Simulation summary

r2SCAN+rVV10 gives NaTaCl6 (space group P21/c) a stiffness matrix element C11 of 22.5 GPa, a stiffness matrix element C12 of 8.9 GPa, a stiffness matrix element C13 of 9.5 GPa, a stiffness matrix element C22 of 26.6 GPa, a stiffness matrix element C23 of 10.4 GPa and a stiffness matrix element C33 of 22.8 GPa.
r²SCAN predicts that AgVTeO6 (space group No. 163) has a stiffness matrix element C11 of 225 GPa, a stiffness matrix element C12 of 144 GPa, a stiffness matrix element C13 of 40.0 GPa, a stiffness matrix element C33 of 70.6 GPa, a stiffness matrix element C44 of 13.4 GPa and a stiffness matrix element C15 of 1.8 GPa.
r²SCAN predicts that ordered Hf0.25Zr0.75O2 (space group No. 2) has a stiffness matrix element C44 of 88.8 GPa, a stiffness matrix element C55 of 132 GPa, a stiffness matrix element C66 of 91.5 GPa, a stiffness matrix element C14 of -0.3 GPa, a stiffness matrix element C15 of -2.0 GPa and a stiffness matrix element C16 of -47.7 GPa.
r2SCAN+rVV10 gives C18H32N8O2 (space group No. 2) a stiffness matrix element C11 of 23.9 GPa, a stiffness matrix element C12 of 10.2 GPa, a stiffness matrix element C13 of 14.6 GPa, a stiffness matrix element C22 of 18.1 GPa, a stiffness matrix element C23 of 7.1 GPa and a stiffness matrix element C33 of 32.8 GPa.
r²SCAN predicts that ZrCrNi4 (space group No. 216) has a stiffness matrix element C11 of 287 GPa, a stiffness matrix element C12 of 127 GPa and a stiffness matrix element C44 of 102 GPa.
r2SCAN+U gives Co2B2O5 (space group P-1) a stiffness matrix element C24 of 5.4 GPa, a stiffness matrix element C25 of 5.1 GPa, a stiffness matrix element C26 of -42.2 GPa, a stiffness matrix element C34 of 20.5 GPa, a stiffness matrix element C35 of 28.7 GPa and a stiffness matrix element C36 of 3.2 GPa.
r²SCAN gives Mo3Al2Ge4 (space group No. 5) a stiffness matrix element C44 of 123 GPa, a stiffness matrix element C55 of 112 GPa, a stiffness matrix element C66 of 135 GPa, a stiffness matrix element C15 of 3.1 GPa, a stiffness matrix element C25 of -2.6 GPa and a stiffness matrix element C35 of 6.4 GPa.
r2SCAN+U predicts that BiFe2SnO6 (space group No. 1) has a stiffness matrix element C45 of -2.0 GPa, a stiffness matrix element C46 of -10.5 GPa and a stiffness matrix element C56 of 1.0 GPa.
r²SCAN predicts that ordered Hf0.5Ti1.5Mn (space group No. 123) has a stiffness matrix element C11 of 112 GPa, a stiffness matrix element C12 of 46.8 GPa, a stiffness matrix element C13 of 64.0 GPa, a stiffness matrix element C33 of 108 GPa, a stiffness matrix element C44 of 50.6 GPa and a stiffness matrix element C66 of 58.7 GPa.
r²SCAN gives MnP-type MoAs a stiffness matrix element C11 of 254 GPa, a stiffness matrix element C12 of 117 GPa, a stiffness matrix element C13 of 161 GPa, a stiffness matrix element C22 of 247 GPa, a stiffness matrix element C23 of 125 GPa and a stiffness matrix element C33 of 330 GPa.
r²SCAN predicts that Hf3C2O (space group No. 12) has a stiffness matrix element C46 of 11.2 GPa.
r²SCAN predicts that MnIrSi (space group Pnma) has a stiffness matrix element C44 of 102 GPa, a stiffness matrix element C55 of 87.4 GPa and a stiffness matrix element C66 of 97.6 GPa.